Calculated properties

Q: What does PBE+D3(BJ) give for AlInNAs (P3m1) (remark: doubtful: it includes the strain energy of another functional's geometry)?
A: The enthalpy of mixing ΔH_mix from the P3m1 end members Al2NAs and In2NAs is -70.48 meV/atom.